1. WYO₄ (Cmmm, orthorhombic): BEEF-vdW (remark: without LO-TO splitting) highest zone-center phonon 776 cm-1
2. α-NaAlO2 (R-3m): CAM-B3LYP computed band gap 10.2 eV
3. AgScY₂ (P4mm, tetragonal): PBEsol lowest optical phonon at the zone centre (negative if imaginary) 86.80 cm⁻¹, resistivity from phonons at 300 K (in the basal plane) 54.61 μΩ cm, resistivity from phonons at 300 K (along c) 130.6 μΩ cm, electron-phonon coupling constant λ 0.625, electrons' mean free path at 300 K 2.141 nm
4. SnAuIn (F4̄3m, cubic): PET-OMat-S (machine-learned potential) formation energy -0.2 eV/atom
5. GaSc₂P (Cmcm, orthorhombic): r2SCAN density of states within about 0.2 eV of the Fermi level 0.485 states/eV per atom
6. GaLiSi₂O₆ (C222, orthorhombic): HSE06 computed smallest direct gap 6.654 eV
7. Pt8Ni2ZnHg (I4/mmm): HSE06 volume 15 Å³/atom
8. Zn₂SiO₄ (I4̄2m, tetragonal), [001] axis strained uniaxially by +0.5%: PBE0 computed smallest direct gap 5.866 eV [experiment: unstrained Zn2SiO4 (willemite, R-3): band gap = 5.4 eV]